TaTi3CN3 (P4/mmm, tetragonal) by HSE06 => density of states within about 0.2 eV of the Fermi level 0.275 states/eV per atom
SnGaIr2Sr2 (P4mm, tetragonal) by MS2 => density of states within about 0.2 eV of the Fermi level 0.531 states/eV per atom